Simulation summary

At the HSE06 on r2SCAN geometries level, an O atom (bonded to 3 In at 2.03 to 2.13 Å) in amorphous In-Zn oxide (In:Zn = 2:1) (defect-free, quenched sample 1) (remark: such values missed their lab check; a learned potential made the glass) shows a ¹⁷O quadrupolar coupling constant C_Q of 4.03 MHz.
At the r2SCAN level, an O atom (bonded to 4 Zn at 1.93 to 2.08 Å) in amorphous Ga-Zn oxide (Ga:Zn = 1:2) (defect-free, quenched sample 1) (remark: such values missed their lab check; a learned potential made the glass; the sign means little, as η is near 1) shows a ¹⁷O quadrupolar coupling constant C_Q of 2.08 MHz and an EFG asymmetry parameter η of 0.91.